Computed values

Task: estimate the GGA-PBEsol result for a (100) slab of TiO2 (thickness ≈ 12 Å).
Answer: electron affinity 4.36 eV

Task: estimate the HSE result for a two-dimensional (2D) nanosheet of LiCuBr2 (P-4m2) (4 ML).
Answer: electron affinity 3.01 eV

Q: What does GGA-PBE give for the (11-20) surface of Al5PAs4 (R3m) (8.0 Å film)?
A: The electron affinity is 4.22 eV.

Q: What does r²SCAN+D4 give for 3R-CuGaO2 (11-20) (5.9 Å thick)?
A: The electron affinity is 3.79 eV.